With RPBE ΔSCF on r2SCAN+rVV10 geometries, we obtain for a surface Ru atom (bonded to 9 Ru, and to O of the adsorbate; level with the adsorbate-free surface's top heavy atom) beside intact adsorbed BuPO3H2 on clean Ru(0001) (surface concentration Γ = 0.63 nm⁻²) (remark: its lab check passed, but had no case like this) a Ru 3d5/2 binding energy (referenced to the Fermi level, calibrated to one measured line) of 279.86 eV and a Ru 3d5/2 binding energy shift relative to the substrate peak of -0.14 eV.